Al4N3P (P3m1), at 12 GPa; HSE06 hybrid DFT; computed Eg: 0.00 eV
ZnTe; evGW0@PBEsol; computed Eg: 2.33 eV; vs observed: band gap 2.26 eV (298 K)
tetragonal perovskite HfSrO3; HSE06 hybrid DFT; computed Eg: 5.65 eV; vs observed: HfSrO3 (cubic perovskite, Pm-3m): band gap 6.1 eV
Cu2Ti2C (R-3m), with the lattice vectors of Ti2Au2C; HSE06 hybrid DFT; computed Eg: 0.00 eV
Ti4CSb2N (P-3m1); HSE06 hybrid DFT; computed Eg: 0.00 eV
PbNb2O6 (C2/m), -1.5% biaxial strain in the (001) plane; TM; computed Eg: 2.82 eV
bismuthinite (Bi2S3) (Pnma); rev-vdW-DF2; computed Eg: 1.32 eV; vs observed: band gap 1.3 eV (direct)
GaBAs2 (R3m); M08-SO; computed Eg: 2.84 eV